ZrTi2InC [P4/mmm] by PET-OMat-S (machine-learned potential) => E<sub>form</sub> -0.56 eV atom⁻¹
Ti<sub>3</sub>Ru<sub>4</sub>Al [Pmmm] by vdW-DF3-opt1 (remark: doubtful: it includes the strain energy of another functional's geometry) => E<sub>form</sub> -0.78 eV atom⁻¹
Mg<sub>6</sub>S<sub>2</sub>Te<sub>3</sub>Se [Cm] by HSE => E<sub>form</sub> -1.23 eV atom⁻¹
ordered HgSe<sub>0.8</sub>Te<sub>0.2</sub> [R3m] by r²SCAN+rVV10 => E<sub>form</sub> -0.20 eV atom⁻¹
As<sub>4</sub>Se<sub>7</sub> [P-1] by rev-vdW-DF2 (remark: doubtful: it includes the strain energy of another functional's geometry) => E<sub>form</sub> 0.06 eV atom⁻¹
LiYAuGa [F-43m] by PET-OMat-S (machine-learned potential) => E<sub>form</sub> -0.58 eV atom⁻¹
Y<sub>2</sub>Cu<sub>3</sub>Al [Cm] by r²SCAN => E<sub>form</sub> -0.34 eV atom⁻¹
RhAl<sub>3</sub> [Pmmn] by PET-OMat-S (machine-learned potential) => E<sub>form</sub> -0.55 eV atom⁻¹